DFT results

1. interstitial O in amorphous In-Zn oxide (In:Zn = 1:1), at a site where it rests at charge 0 as a peroxide ion, with O bonded to Zn at 2.16 Å, In at 2.18 Å, In at 2.30 Å, and O bonded to Zn at 2.16 Å, In at 2.16 Å, In at 2.39 Å: r2SCAN (remark: a learned potential made the glass; not checked against measurements, and a related check on crystals missed; the RPA puts such levels lower in energy; one site in one model) transition level below conduction band (0/-2) 0.58 eV
2. bare TiN(100), reaction [CH3O]* + Ru(EtCp)2 → EtCp* + [CH3O]Ru(EtCp)* (Ru(EtCp)2 = bis(ethylcyclopentadienyl)ruthenium) at a full inhibitor layer of trimethoxy(phenyl)silane (bound by SiPh(OMe)3 → SiC8H11O2* + CH3O*; 1.1 per nm²), less one molecule per cell,, 1.78 nm² cell: rev-vdW-DF2//r²SCAN+rVV10 (remark: not checked against measurements) reaction energy (from the separated reactants to the adsorbed products) 0.65 eV
3. wurtzite CdS in P63mc, interstitial Cr: DD-RSH-CAM (remark: a lower state may be missing; this method missed its lab check on levels) emission width at 300 K (hole capture at charge +1) 0.51 eV
4. β-Si3N4(0001) with 6.0 Si-H and 6.0 NH per nm², surface N atom (bonded to 3 Si; 1.6 Å below the surface's top heavy atom; one of 12 alike): r²SCAN on r²SCAN+rVV10 geometries Bader charge of N (ground state) -2.32 e, Bader charge of N (with the core hole, counting its charge) -1.73 e, range of the initial-state N 1s shifts over the like atoms (highest less lowest) 0.05 eV
5. normal-density amorphous SiO2 generated by bond switching, one Ar atom, at one supercell's bottleneck, ringed by 7 Si and 7 O atoms and centred 2.33 Å from the nearest atom of the empty host, with a closest Ar–O contact of 2.62 Å: transition-state theory on r²SCAN+rVV10 (remark: this method missed its lab check on average over such films; the glass is a bond-switching model; uncertain by an order of magnitude or more; this model of silica is too open, and so too permeable) log10 of the permeability in mol/(m s Pa) (that cell's, dilute gas, 25 °C) -30.3, log10 of the permeability in mol/(m s Pa) (that cell's, dilute gas, 200 °C) -24.4, log10 of the permeability in mol/(m s Pa) (that cell's, dilute gas, 400 °C) -21.3, log10 of the permeability in mol/(m s Pa) (that cell's, dilute gas, 900 °C) -18.3
6. the gas-phase dissociation ZrMe2 → ZrMe + CH3: ωB97M-V//ωB97X-D3(BJ) (remark: not checked against measurements; a ground state's spin is unsure) bond dissociation energy at 0 K 2.92 eV
7. cleavage of chlorine from surface-bound TaCl2, with TaCl and Cl both staying adsorbed, on Al3Ta(110) terminated by aluminum: r²SCAN+rVV10//rev-vdW-DF2 (remark: the same calculation in rev-vdW-DF2 missed its lab check) activation barrier from the adsorbed reactant 0.75 eV
8. cubic BAs in F-43m, F migration by the interstitial mechanism, path: the lowest for long-range travel, charge -1: PBEsol (remark: a rival form or path lies close; not checked against measurements) migration volume (positive if pressure raises the barrier) 2.7 Å³, slope of the migration barrier with tensile biaxial strain in the (001) plane (minimum over orientations) -68 meV/%, slope of the migration barrier with tensile biaxial strain in the (001) plane (maximum over orientations) 31 meV/%, slope of the migration barrier with tensile strain under uniaxial stress along [110] (minimum over orientations) -135 meV/%, slope of the migration barrier with tensile strain under uniaxial stress along [110] (maximum over orientations) 68 meV/%
9. reaction Rh(MeCp)(chd)(g) + 24 H2O(g) → Rh(s) + 12 CO2(g) + 63/2 H2(g), chd: 1,3-cyclohexadiene: ωB97M-V with measured sublimation enthalpies (remark: this method missed its lab check) reaction enthalpy at 298 K 9.40 eV
10. HfO2 in Pca21, C on O's site, charge -1, spin 1/2, on the O site with 4 Hf at a mean 2.18 Å, about C1 symmetry, nucleus: O with 4 Hf at 2.14 to 2.25 Å, 2.52 Å from the atom with the most spin: PBEsol on HSE06 geometries (remark: the electron may be partly the host's own) isotropic ¹⁷O hyperfine coupling a -23.8 MHz, axial ¹⁷O hyperfine coupling b (A∥ = a + 2b) -10.6 MHz, quadrupole coupling eQVzz/h of ¹⁷O 1.10 MHz, net spin on the atom (in its Voronoi cell) 0.072 electrons
11. isolated slab with 5 metal-atom layers built from bulk antipolar Pbca ZrO2 in the (211) orientation, reference cell for hkl: 10.1 × 5.3 × 5.1 Å, adsorbate loading per face: 4 H2O per 91 Å²: r²SCAN+rVV10 (remark: not checked against measurements) mean bond length in cation layer 1 (counted from the surface, mean of both faces) 2.157 Å, mean bond length in cation layer 2 (counted from the surface, mean of both faces) 2.151 Å, mean bond length in cation layer 3 (counted from the surface, mean of both faces) 2.150 Å
12. Si–O hydrolysis (cluster: SiF3-OSi(OH)F2, model for: SiO2, reagent and solvent: water), pure water, 3 explicit water molecules added, via the associative pathway: LC-ωPBE-D3(BJ)/SMD//B3LYP-D4 (remark: this method missed its lab check) Gibbs energy barrier at 25 °C (largest rise from the reactants or any minimum reached first) 29.4 kJ/mol, log10 of the Eyring rate per bond in s⁻¹ (25 °C, in pure water) 7.6
13. amorphous In-Ga-Zn oxide (In:Ga:Zn = 3:1:1), O atom (bonded to 2 Ga and 1 Zn at 1.83 to 1.97 Å), defect-free, quenched sample 4: LAK on r²SCAN geometries (remark: such values missed their lab check; a learned potential made the glass) quadrupole coupling C_Q of ¹⁷O 4.32 MHz
14. hydroxylated α-Al2O3(0001), with 15.3 bridging OH per nm², O atom (in a molecule with no bond to the surface; bonded to H and C; accepting an H bond from O, donating an H bond to O) of intact adsorbed hexafluoroacetylacetone (enol), coverage 0.73 per nm²: PBEsol ΔSCF on r²SCAN+rVV10 geometries (remark: not checked against measurements; at best metastable, as a reacted form is lower; less sure, as electrons probably drifted into a level that the hole pulls down) core-level O 1s binding-energy shift (relative to O bonded to H and C in gaseous Hhfac) -1.31 eV
15. amorphous Ga-Zn oxide (Ga:Zn = 1:2), H atom (of a hydroxyl; nearest O at 1.020 and 1.59 Å; its O has Ga at 1.87 Å (which has 3 O), Zn at 2.03 Å (4 O), Zn at 2.15 Å (4 O)) at an O vacancy holding two H (charge +2; as one H on metal and a hydroxyl; the missing O was bonded to 2 Ga and 1 Zn; nearest metals Ga at 1.8 Å, Ga at 1.9 Å, Zn at 2.3 Å, Zn at 2.7 Å and Zn at 3.6 Å): r2SCAN (remark: such values missed their lab check, which had only other elements; a learned potential made the glass) quadrupole coupling C_Q of ²H 0.152 MHz, field-gradient asymmetry η 0.09
16. bare Mo(110) surface, tris(dimethylamino)(methyl)silane adsorbed, simulation cell cross-section 1.12 nm²: transition-state theory on rev-vdW-DF2//r²SCAN+rVV10 (remark: this method missed its lab check on desorption) Arrhenius activation energy of molecular desorption (250 °C) 1.39 eV, log10 of the rate constant of molecular desorption in s⁻¹ (150 °C) 5.2, log10 of the rate constant of molecular desorption in s⁻¹ (250 °C) 8.3, log10 of the rate constant of molecular desorption in s⁻¹ (350 °C) 10.5, log10 of the rate constant of molecular desorption in s⁻¹ (450 °C) 12.0